Calculated properties

Compound & Space group & System & Functional & Remark & Result \\
\hline
[TaO(H$_2$SiO$_4$)(OH)$_3$(H$_2$O)]²⁻(aq) & - & distorted octahedral, singlet, ligand bound by 1 O, protonated at O ×2; ligand, in any protonation state: silicate & ωB97M-V/SMD//B3LYP-D4 with no outer waters & - & energy of the highest occupied molecular orbital -9.551 eV; E$_{LUMO}$ (possibly a diffuse state) 0.785 eV; solvation energy ΔE$_{solv}$ in implicit solvent -864.3 kJ mol⁻¹; dipole moment (origin at the center of mass) 8.10 D \\
diffusion of the pair of substitutional Sb and a vacancy on Si sites along the (113) twin boundary in C54 TiSi2 & - & in the a<b<c setting & RPBE & not checked against measurements & defect formation energy at the boundary minus that of the same defect in bulk TiSi$_2$ -2.33 eV \\
short-circuited Ru(0001)/Hf$_{0.5}$Zr$_{0.5}$O$_2$(111)/Ru(0001) capacitor with a polar Pca2_1 film & - & 6 cation planes thick, ordered alloy, hcp Ru strained to fit the film, abrupt single-domain model, polarization counted from cubic fluorite, with Mo in place of the metal of the electrode's first plane at its top interface & PBEsol with a finer k-mesh on r²SCAN+rVV10 geometries & not checked against measurements & net energy change on reversing the polarization from down to up 0.06 J/m² \\
the aqueous conversion of [Ce(SO3)(H2O)7]⁺ (capped square antiprismatic, doublet, ligand bound by 2 O) to [Ce(SO3)(H2O)6]⁺ (dodecahedral, doublet, ligand bound by 2 O) & - & balanced by liquid water; ligand, in any protonation state: sulfite & PBE0-D3(BJ)/SMD//B3LYP-D4 with no outer waters & not checked against measurements & change in standard Gibbs free energy at 25 °C -2.8 kJ mol⁻¹ \\
the gas-phase reaction Ti(SiMe3)(OMe)3 → Ti(OMe)3 + SiMe3 & - & - & a collision-limit estimate on ωB97M(2)//PBE0-D3(BJ) & not checked against measurements & upper bound on log10(k∞/s⁻¹) at 200 °C -2.6; upper bound on log10(k∞/s⁻¹) at 300 °C 1.4; upper bound on log10(k∞/s⁻¹) at 400 °C 4.1 \\
Mg at the Σ11 (332)[1-10] symmetric tilt grain boundary of fcc Cu & - & 1.20 nm² per solute atom & RPBE & only its sign in r2SCAN was checked against measurements & Rice-Wang embrittlement energy per solute atom, signed negative for embrittlers and positive for cohesion enhancers, solute not redistributed after cleavage -0.02 eV \\
step Al(acac)(CH$_3$)_ads → Al(CH$_3$)_ads + acac_ads on the Al/Ru-terminated RuAl(110) slab & - & acac: acetylacetonate & optB88-vdW//rev-vdW-DF2 & this method puts whole depositions too far uphill & ΔE$_{rxn}$ (species adsorbed separately) 0.57 eV \\
a-InZnO (In:Zn = 2:1) & - & O atom (bonded to 4 In; 2.90 Å from the defect) at an O vacancy holding two H (charge 0; as two H on metals; the missing O was bonded to 2 In and 2 Zn; nearest metals Zn at 2.1 Å, In at 2.3 Å, In at 2.5 Å, In at 3.0 Å and Zn at 3.3 Å) & r²SCAN & such values missed their lab check; a learned potential made the glass; includes a lasting rearrangement of the glass & ¹⁷O NMR quadrupolar coupling parameter C_Q -2.75 MHz; asymmetry η$_Q$ of the quadrupole coupling tensor 0.16 \\
CuAu-I ordered InGaAs$_2$ & P-4m2 & silicon incorporated on the indium sublattice next to zinc incorporated on the gallium sublattice, In and Ga in alternate (001) planes (the real alloy is mostly random), charge 0, atom: Si with 4 As at 2.39 to 2.42 Å, part of the defect & HSE06 ΔSCF on r²SCAN geometries & such values missed their lab check; one k-point can split like atoms by about 0.3 eV; the frozen core may make Si's shifts 10 to 20% too large & Si 2p BE shift referenced to the silicon-on-gallium defect with charge +1 -0.35 eV \\
Ag diffusion along the Σ3 (112)[1-10] symmetric tilt grain boundary in fcc Rh & - & - & PBEsol & the same calculation in r2SCAN missed its lab check & ΔE$_{seg}$ (reference: most stable solute site in bulk Rh, negative = segregation favored) -0.36 eV \\
4H-SiC & P63mc & vanadium (V, which isn't a vacancy) on Si's site next to interstitial H, 4H polytype, charge 0, spin 1, on the quasi-cubic site of Si, about Cs symmetry, nucleus: Si with 4 C at 1.84 to 1.89 Å, 3.12 Å from the atom with the most spin, mean of 2 alike & r²SCAN on HSE06 geometries & - & Voronoi atomic spin population ρ 0.007 electrons \\
NH$_2$/NH-terminated a-Si$_3$N$_4$ (4.3 NH$_2$ nm⁻², 4.3 NH nm⁻²) & - & etch step (*N)2(*NH)Si(NH2) + HF(g) + HF(g) → (*N)(*NH)SiF(NH2) + *NH + HF(g) (HF breaking the Si-N back bond (to *N), with a second HF as the proton's relay), Si site with initial Si-N bond lengths of 1.71, 1.71, 1.81 and 1.85 Å, cleavage of the 1.81 Å bond, 1.16 nm² surface cell & RPBE//r²SCAN+rVV10 & not checked against measurements; a proton is already shared or passed in the adsorbed state; one patch of a glass that a learned potential made; one site of one small amorphous model; the surface is metastable, as it has a lower form & coadsorption energy E$_{coads}$ of both reactant molecules (negative = bound) -1.16 eV \\
gaseous XeF4 & - & name: xenon tetrafluoride & binary-encounter-Bethe (BEB) theory on G0W0 levels//ωB97X-D3(BJ) & this method missed its lab check & maximum of the total ionization cross section σ$_{ion}$(E) for electron collisions 8.98 Å² \\
amorphous In-Ga-Zn oxide (In:Ga:Zn = 4:1:1) & - & O atom (neighbours In at 2.10 Å (which has 6 O), In at 2.22 Å (6 O), In at 2.24 Å (6 O), In at 2.30 Å (5 O); 2.74 Å from the defect) at an O vacancy holding one H (charge -1; as H on metal; the missing O was bonded to 4 In; nearest metals In at 1.9 Å, In at 1.9 Å, In at 2.2 Å, In at 2.7 Å and In at 3.9 Å) & r²SCAN & not checked against measurements; a learned potential made the glass; it may ionize in a larger cell; metals trap two of the electrons, and in HSE06 such forms are almost never as stable as charge +1; without the cell's charged background, about 0.2 eV higher per unit of positive charge; with the core hole its sign may differ & initial-state O 1s binding energy relative to the average for oxygen in the defect-free film -0.11 eV; defect-induced initial-state shift in the O 1s binding energy of the same atom -0.32 eV \\
reaction AlH(Cp)* → Al(Cp)* + H* on Al-terminated NiAl(100) & - & - & harmonic transition-state theory on RPBE//rev-vdW-DF2 & an adsorbate's ring lies on the surface, and has nearly left its metal & log10 of the forward rate coefficient in s⁻¹ at 200 °C 7.4; log10 of the forward rate coefficient in s⁻¹ at 300 °C 8.5; log10 of the forward rate coefficient in s⁻¹ at 400 °C 9.3; log10 k$_b$ (s⁻¹ per site, unit coverages) at 300 °C 8.0 \\
tantalum nitride (TaN) & P-6m2 & freestanding 1.3 nm (0001) film, conduction along [11-20] at 300 K, decomposed by atomic-sphere projection, ordered array of 6.7 fluorine adatoms per nm² on the upper face of 9 atomic layers ending in tantalum on both sides & r²SCAN & a slightly lower magnetic state may exist & relative contribution of adsorbed fluorine to the ballistic conductance 0.6 %; relative contribution of atomic layer 1 from the top (tantalum) to the ballistic conductance 12.5 %; relative contribution of atomic layer 2 from the top (nitrogen) to the ballistic conductance 0.8 %; relative contribution of atomic layer 3 from the top (tantalum) to the ballistic conductance 3.9 %; relative contribution of atomic layer 4 from the top (nitrogen) to the ballistic conductance 0.1 %; relative contribution of atomic layer 5 from the top (tantalum) to the ballistic conductance 3.4 % \\
the gas-phase dissociative ionization e⁻ + TeCl(NHtBu) → TeCl⁺ + NHtBu + 2 e⁻ & - & - & r²SCAN-D4//ωB97X-D3(BJ) & not checked against measurements & thermochemical reaction threshold ΔE(0 K) 10.88 eV \\
AlN(10-10) terminated by one OH per surface Al atom and one H per surface N atom & - & recoil ejection of Al from the surface, Al atom 3.09 Å below the topmost atom, with 4 Al-N bonds to the surface, recoil along the outward surface normal, 0.93 nm² cell, 0 K & RPBE on r²SCAN geometries & not checked against measurements & frozen-geometry removal energy E$_{rem}$ of neutral Al 12.60 eV \\
tungsten (W) & Im-3m & W-site Ni impurity at the edge dislocation (b = 1/2⟨111⟩), slip vector 1/2⟨111⟩ on (110), line sense along ⟨112⟩, one defect per 7.7 Å of dislocation length & PBEsol & - & core-centre distance of the minimum-energy site 0.8 Å \\
clean (110) surface of molybdenum & - & band of the O-C stretch of CH3 bonded to O (one mode per cell) at the reacting site before the step OMe* → O* + CH3* (earlier: OMe is adsorbed alone), A$_{cell}$ = 1.1 nm² & PBEsol & such values missed their lab check in r2SCAN+rVV10 & harmonic wavenumber 1007 1/cm \\
initially bare α-Al2O3(0001), then modified (O replaced by 2 F: 5.1 per nm²) & - & recoil ejection of AlF from the surface, kick along the outward normal to the group AlF as a whole with ligands that it shared with its neighbours, which has 2 Al-O, 2 Al-F and 1 F-Al bonds to the surface and whose Al lies 1.70 Å below the highest atom, 1.37 nm² cell at 0 K & r²SCAN & not checked against measurements & energy to remove a neutral AlF fragment to infinity without any relaxation 12.82 eV \\
an O vacancy near the interface of orthorhombic HfO2(100) on amorphous SiO2 & - & 1.8 Å into the orthorhombic HfO2 from interface 2, total charge +1, reaction: H in the O vacancy → the vacancy + H on a nearby anion & HSE06 & one path at one site in one model; not checked against measurements & E$_{TS}$ − E$_{IS}$ 2.40 eV; reverse activation energy 0.98 eV; reaction energy 1.42 eV \\
Br transfer from adsorbed SiBr$_2$CH$_3$ to the Mo/Si-terminated tetragonal MoSi$_2$(110) surface to give SiBrCH$_3$* and Br* & - & - & rev-vdW-DF2 & this method missed its lab check; no saddle, and the path may rise further & forward barrier on the proposed reaction coordinate, measured from the adsorbed reactant 0.14 eV \\
bare Ta(110) & - & N atom (bonded to 5 Ta of the surface) of adsorbed atomic N, coverage 0.81 per nm² & r²SCAN ΔSCF on r²SCAN+rVV10 geometries & not checked against measurements & N 1s BE shift from N with 3 bonded H neighbors in NH$_3$ vapor (WF of the adsorbate-free surface added) -3.55 eV; initial-state N 1s binding energy shift (vs. N bound to 3 H in gaseous NH$_3$, work function of the adsorbate-free surface added) 1.73 eV; final-state (FS) term of the N 1s CLS (ref. N bound to 3 H in NH$_3$ gas, adsorbate-free surface WF added) -5.28 eV \\